## Sc₅CP₂ in Pbam
DFT-r2SCAN results
occupation n_3d per Sc atom: 1.9
occupied Sc 3d band center relative to the Fermi level: -2.09 eV
occupation n_2p per C atom: 3.4
occupied C 2p band center relative to the Fermi level: -2.66 eV
occupation n_3p per P atom: 4.1
occupied P 3p band center relative to the Fermi level: -3.74 eV

## Pt₈SrP₂ in C2/m
DFT-r2SCAN results
occupation n_5d per Pt atom: 9.0
occupied Pt 5d band center relative to the Fermi level: -3.47 eV
occupation n_3p per P atom: 3.4
occupied P 3p band center relative to the Fermi level: -6.07 eV

## CaZr4Ir5 in P4/mmm
DFT-r2SCAN results
occupation n_4d per Zr atom: 3.0
occupied Zr 4d band center relative to the Fermi level: -3.59 eV
occupation n_5d per Ir atom: 8.1
occupied Ir 5d band center relative to the Fermi level: -3.24 eV

## In₂CaS₄ in P4₁22
DFT-r2SCAN results
occupation n_5s per In atom: 0.9
occupied In 5s band center relative to the valence band maximum: -5.80 eV
occupation n_5p per In atom: 1.5
occupation n_3p per S atom: 4.9
occupied S 3p band center relative to the valence band maximum: -1.55 eV

## NiNbP in Pnma
DFT-r2SCAN results
occupation n_4d per Nb atom: 4.5
occupied Nb 4d band center relative to the Fermi level: -3.36 eV
occupation n_3d per Ni atom: 8.8
occupied Ni 3d band center relative to the Fermi level: -2.81 eV
occupation n_3p per P atom: 3.7
occupied P 3p band center relative to the Fermi level: -5.75 eV

## AcRhRuO6 in P312
DFT-r2SCAN results
occupation n_4d per Ru atom: 5.5
occupied Ru 4d band center relative to the Fermi level: -4.66 eV
occupation n_2p per O atom: 4.7
occupied O 2p band center relative to the Fermi level: -3.88 eV

## Ca2Pd3Sn4 in Cmce
DFT-r2SCAN results
occupation n_4d per Pd atom: 9.4
occupied Pd 4d band center relative to the Fermi level: -3.35 eV
occupation n_5s per Sn atom: 1.5
occupied Sn 5s band center relative to the Fermi level: -7.48 eV
occupation n_5p per Sn atom: 3.0
occupied Sn 5p band center relative to the Fermi level: -2.90 eV

## CrInRbCl₆ in C2
r²SCAN+U+rVV10 results
occupation n_4p per Rb atom: 6.0
occupied Rb 4p band center relative to the valence band maximum: -10.63 eV
occupation n_5s per In atom: 0.8
occupied In 5s band center relative to the valence band maximum: -8.11 eV
occupation n_5p per In atom: 1.4
occupation n_3d per Cr atom: 4.6

## AlFe₂Ge in Pm3̄m
DFT-r2SCAN results
occupation n_3d per Fe atom: 7.1
occupied Fe 3d band center relative to the Fermi level: -1.99 eV
occupation n_3p per Al atom: 2.3
occupied Al 3p band center relative to the Fermi level: -4.38 eV
occupation n_4s per Ge atom: 1.3
occupied Ge 4s band center relative to the Fermi level: -10.13 eV

## MgTlRbCl₆ in P312
r²SCAN+rVV10 results
occupation n_4p per Rb atom: 6.0
occupied Rb 4p band center relative to the valence band maximum: -8.12 eV
occupation n_6s per Tl atom: 1.0
occupied Tl 6s band center relative to the valence band maximum: -5.44 eV
occupation n_6p per Tl atom: 1.3
occupation n_3p per Cl atom: 5.6

## GaNi₁₆Ca₂ in R3m
DFT-r2SCAN results
occupation n_3d per Ni atom: 8.9
occupied Ni 3d band center relative to the Fermi level: -2.09 eV
occupation n_4s per Ga atom: 1.3
occupied Ga 4s band center relative to the Fermi level: -7.72 eV
occupation n_4p per Ga atom: 2.6
occupied Ga 4p band center relative to the Fermi level: -4.51 eV

## Ga₄InPd in I4/mcm
DFT-r2SCAN results
occupation n_4d per Pd atom: 9.2
occupied Pd 4d band center relative to the Fermi level: -4.17 eV
occupation n_5s per In atom: 1.0
occupied In 5s band center relative to the Fermi level: -6.07 eV
occupation n_5p per In atom: 1.9
occupied In 5p band center relative to the Fermi level: -4.33 eV

## Ru₅MnHf₆ in Immm
DFT-r2SCAN results
occupation n_5d per Hf atom: 2.9
occupied Hf 5d band center relative to the Fermi level: -2.62 eV
occupation n_3d per Mn atom: 6.0
occupied Mn 3d band center relative to the Fermi level: -1.01 eV
occupation n_4d per Ru atom: 7.4
occupied Ru 4d band center relative to the Fermi level: -2.61 eV

## LaPd in Cmcm
DFT-r2SCAN results
occupation n_5d per La atom: 2.1
occupied La 5d band center relative to the Fermi level: -2.16 eV
occupation n_4f per La atom: 0.2
occupied La 4f band center relative to the Fermi level: -2.29 eV
occupation n_4d per Pd atom: 9.2
occupied Pd 4d band center relative to the Fermi level: -3.41 eV

## RhFeSb₄ in P1̄
DFT-r2SCAN results
occupation n_5p per Sb atom: 3.3
occupied Sb 5p band center relative to the Fermi level: -3.26 eV

## RhRuLa₃ in P2₁/c
DFT-r2SCAN results
occupation n_4d per Rh atom: 8.4
occupied Rh 4d band center relative to the Fermi level: -2.28 eV

## CdZr₂ in I4/mmm
DFT-r2SCAN results
occupation n_4d per Zr atom: 3.2
occupied Zr 4d band center relative to the Fermi level: -1.37 eV
occupation n_4d per Cd atom: 9.9
occupied Cd 4d band center relative to the Fermi level: -8.92 eV

## Cs3KHg2Cl8 in P-3m1
r²SCAN+rVV10 results
occupation n_3p per Cl atom: 5.7
occupied Cl 3p band center relative to the valence band maximum: -1.03 eV

## RuMnBaO₆ in P312
r²SCAN+U results
occupation n_2p per O atom: 4.9
occupied O 2p band center relative to the valence band maximum: -3.28 eV

## HfTi2GaC in P4/mmm
DFT-r2SCAN results
occupation n_5d per Hf atom: 3.1
occupied Hf 5d band center relative to the Fermi level: -2.81 eV
occupation n_3d per Ti atom: 2.8
occupied Ti 3d band center relative to the Fermi level: -2.13 eV
occupation n_4s per Ga atom: 1.2
occupied Ga 4s band center relative to the Fermi level: -7.08 eV

## PtV5Te12 in Cm
r²SCAN+rVV10 results
occupation n_5d per Pt atom: 8.9
occupied Pt 5d band center relative to the Fermi level: -4.05 eV
occupation n_3d per V atom: 3.9
occupied V 3d band center relative to the Fermi level: -1.60 eV
occupation n_5s per Te atom: 1.9
occupied Te 5s band center relative to the Fermi level: -11.12 eV

## Rb3KIn2I6 in C2/m
r²SCAN+rVV10 results
occupation n_5p per In atom: 0.9
occupation n_5p per I atom: 5.6
occupied I 5p band center relative to the valence band maximum: -1.58 eV

## C₂₆H₂₄Cl₆Ga₂P₂ in P1̄
r²SCAN+rVV10 results
occupation n_4s per Ga atom: 0.9
occupied Ga 4s band center relative to the valence band maximum: -7.59 eV
occupation n_4p per Ga atom: 1.6
occupation n_2p per C atom: 3.2
occupation n_3p per P atom: 2.9
occupation n_1s per H atom: 0.7

## GaMnCrC in R3m
DFT-r2SCAN results
occupation n_4p per Ga atom: 2.3
occupied Ga 4p band center relative to the Fermi level: -3.91 eV
occupation n_2p per C atom: 3.3
occupied C 2p band center relative to the Fermi level: -5.18 eV

## C₁₅H₂₀N₂O₃ in Cc
r²SCAN+rVV10 results
occupation n_2p per C atom: 2.8
occupied C 2p band center relative to the valence band maximum: -4.81 eV
occupation n_1s per H atom: 0.6
occupied H 1s band center relative to the valence band maximum: -5.59 eV
occupation n_2p per O atom: 4.9
occupied O 2p band center relative to the valence band maximum: -2.86 eV

## YCu3Rh4O12 in Im-3
r²SCAN+U results
occupation n_2p per O atom: 4.9
occupied O 2p band center relative to the Fermi level: -4.25 eV

## Hf₂AcLiN₄ in Cmcm
DFT-r2SCAN results
occupation n_6d per Ac atom: 1.4
occupied Ac 6d band center relative to the valence band maximum: -2.65 eV
occupation n_5f per Ac atom: 0.5
occupied Ac 5f band center relative to the valence band maximum: -2.05 eV
occupation n_5d per Hf atom: 2.0
occupied Hf 5d band center relative to the valence band maximum: -2.96 eV

## C14H20Cl4N2O4U in P-1
r²SCAN+rVV10 results
occupation n_3p per Cl atom: 5.5
occupied Cl 3p band center relative to the valence band maximum: -1.25 eV

## Pt₅Sc₆ in Immm
DFT-r2SCAN results
occupation n_3d per Sc atom: 1.8
occupied Sc 3d band center relative to the Fermi level: -2.82 eV
occupation n_5d per Pt atom: 9.0
occupied Pt 5d band center relative to the Fermi level: -4.05 eV

## GeB₄O₇ in Pmn2₁
DFT-r2SCAN results
occupation n_4s per Ge atom: 1.8
occupied Ge 4s band center relative to the valence band maximum: -4.46 eV
occupation n_4p per Ge atom: 1.1
occupied Ge 4p band center relative to the valence band maximum: -3.69 eV
occupation n_2p per B atom: 1.1
occupied B 2p band center relative to the valence band maximum: -7.04 eV

## In₇Pt₂Zr in I4/mmm
DFT-r2SCAN results
occupation n_4d per Zr atom: 3.3
occupied Zr 4d band center relative to the Fermi level: -2.26 eV
occupation n_5d per Pt atom: 9.0
occupied Pt 5d band center relative to the Fermi level: -3.81 eV
occupation n_5s per In atom: 1.1
occupied In 5s band center relative to the Fermi level: -6.23 eV

## InCu in Cmcm
DFT-r2SCAN results
occupation n_3d per Cu atom: 9.7
occupied Cu 3d band center relative to the Fermi level: -3.30 eV
occupation n_5s per In atom: 1.3
occupied In 5s band center relative to the Fermi level: -5.26 eV
occupation n_5p per In atom: 2.2
occupied In 5p band center relative to the Fermi level: -3.62 eV